Calculated properties

We ran DFT-r2SCAN on a (02-21) slab of Ge3SiO8 [P32] and found that its surface energy per unit area is 1.3 J/m².
We ran DFT-r2SCAN on DyPdCuSi2 [I-4m2] and found that its electrical resistivity of a square nanowire 8 nm wide at 300 K (r2SCAN) is 17.7 μΩ·cm.
When a (1 1 -1) slab of Ba3Sr2Ge2N6 [C2/c] is calculated with DFT-r2SCAN, the surface energy per unit area is 0.8 J/m².
When V2CP MAX phase [P63/mmc] (spin-orbit: if heavy) is calculated with linear response in r2SCAN, the electron-phonon coupling strength from r²SCAN with any correction for spin-orbit interaction is 0.35.
When Ga3N2O2F11 [C2/c] is calculated with r2SCAN+rVV10, the magnetization M is 0.0 μB per atom.
When B1 cadmium(II) oxide is calculated with r2SCAN+rVV10, the density is 8.28 g/cm3 and the E_coh per atom is 3.40 eV/atom. Experimentally, CdO (Fm-3m) has a density of 8150 kg/m³ (cubic, 298 K) and a cohesive energy of 3.2 eV per atom (rocksalt).
We ran Meep, on r2SCAN on SrRhAl3Si3 [Pmm2] and found that its wire grid polarizer contrast ratio at 365 nm is 35.1 dB and its WGP transmittance at 365 nm is 65 %.
We ran DFT-r2SCAN on Al4Ge [R-3m] and found that its E_f is 0.1 eV/atom.
When a (1 0 1) slab of BeB2S4 [P42/m] is calculated with DFT-r2SCAN, the surface energy per unit area is 0.1 J/m².
When AgMnF6 [P-1] is calculated with r2SCAN+U, the maximum local moment m_max is 2.46 μ_B, the μ0M is 0.23 T and the lowest energy among non-FM spin configurations, referenced to FM is -18 meV per magnetic atom.
We ran r2SCANh on PtTiO4 [Cmmm] and found that its theoretical bandgap energy is 1.0 eV.
When Ag2CuTaSe4 [P-42m] is calculated with DFT-HSE06, the theoretical minimum direct band gap is 2.92 eV.
When rock-salt scandium monoarsenide [Fm-3m] is calculated with revTPSS, the density is 4.92 g/cm3 and the total DOS at the Fermi energy is 0.13 per eV per atom.
We ran DFT-r2SCAN on CaAu2O6 [P42/mnm] and found that its volume per atom is 12 Å³ per atom.
When Zr2Sn [I4/mcm] is calculated with DFT-r2SCAN, the magnetization M is 0.0 μB per atom.
We ran r2SCAN+rVV10 on WSeS [R3m] and found that its compression modulus is 56 GPa.
We ran DFT-r2SCAN on LaCu3Mo6As2S6 [R-3] and found that its density is 6.75 g/cm3, its signed distance to the hull of all other phases (positive above) is 201 meV per atom and its E_coh per atom is 4.67 eV/atom.
When a (0 0 1) slab of Sr4Bi2O [I4/mmm] is calculated with DFT-r2SCAN, the surface energy per unit area is 0.4 J/m².
When Cr3Rh2O12 [P21/c] is calculated with r2SCAN+U, the volume per atom is 14 Å³ per atom.
We ran r2SCAN+rVV10 on Mg3HgSe4 [P-43m] and found that its aa component of the lattice thermal conductivity tensor at 300 K (BTE with r2SCAN force constants) is 3.09 W/mK, its b-axis κl at T = 300 K obtained by solving the BTE with the r²SCAN functional is 3.09 W/mK, its lattice thermal conductivity κL in the c direction at 300 K from the phonon BTE with the r2SCAN functional is 3.09 W/mK, its mean free path above which phonons carry half of the heat at 300 K (Boltzmann transport, r²SCAN) is 18.3 nm, its direction-averaged phonon thermal conductivity of the isotopically pure crystal at 300 K from the Boltzmann transport equation with r2SCAN is 3.18 W/mK and its proportion of heat-carrying phonon scattering due to four-phonon interactions in an r2SCAN BTE calculation at 300 K is 26.0 %.
We ran DFT-PBEsol on Mg6Rh3Sn [P4/mmm] and found that its compression modulus is 69 GPa.
We ran r2SCAN+rVV10 on SiAsS [P-1] and found that its shear modulus G is 13 GPa and its Young's modulus (Y) is 34 GPa.
We ran r2SCAN+rVV10 on Sb2As [P-3m1] and found that its volume per atom is 26 Å³ per atom.
When SrCa2Sn3N6 [P-3m1] is calculated with DFT-HSE06, the theoretical minimum direct band gap is 2.64 eV.
We ran a fit to the RPA's screening (on r2SCAN's bands) on Rb2SnTe4 [P21/m] and found that its screening parameter μ is 1.07 Å⁻¹.
We ran r2SCAN, with independent particles on Y2Ru3Ge [R-3m] and found that its film k at 365 nm is 2.71 and its refractive index n of the film at 365 nm is 2.32.
We ran r2SCAN+rVV10 on KGaAl2SnP4 [P63mc] and found that its shear modulus G is 39 GPa and its Young's modulus (Y) is 96 GPa.
We ran Boltzmann transport at a constant relaxation time (r2SCAN's bands fitted to HSE06's, with spin-orbit coupling) on WSi2 [Fddd] and found that its undoped Seebeck coefficient at 600 K is -26 μV/K, its conductivity effective mass at an electron concentration of 10²⁰ cm⁻³ and 600 K is 0.31 m0, its Seebeck coefficient at 600 K and an electron concentration of 10²⁰ cm⁻³ in the constant relaxation time approximation is -36 μV/K, its conductivity effective mass at a hole concentration of 10²⁰ cm⁻³ and 600 K is 0.31 m0, its constant-relaxation-time thermoelectric power for 10²⁰ holes/cm³ at 600 K is 0.0 μV/K and its complexity factor Nv*K* at an electron doping level of 10²⁰ cm⁻³ and T = 600 K is 2.8.
When SiNOF5 [P1] is calculated with r2SCAN+rVV10, the density is 2.46 g/cm3, the signed distance to the hull of all other phases (positive above) is -30 meV per atom and the E_coh per atom is 4.46 eV/atom.
We ran DFT-HSE06 on alpha-PbO2-type stannic oxide and found that its E_f is -1.7 eV/atom. When SnO2 (tetragonal, P42/mnm) is measured, the formation enthalpy is -577.6 kJ/mol (298.15 K).
When Zr3TiNi2 [Fd-3m] is calculated with DFT-r2SCAN, the compression modulus is 131 GPa.
When a (0 1 0) slab of Cs6Al4O8(O2) [Imm2] is calculated with DFT-r2SCAN, the surface energy per unit area is 0.9 J/m².